Crystal & Space group & Functional & Average of the 7 shortest interatomic distances from the Sc site [Å] \\
\hline
monoclinic Hf$_3$ScTi$_4$Si$_8$ & Pm, #6 & PBEsol & 2.712 \\
monoclinic HfScTi$_2$Si$_4$ & Pm, #6 & PBEsol & 2.740 \\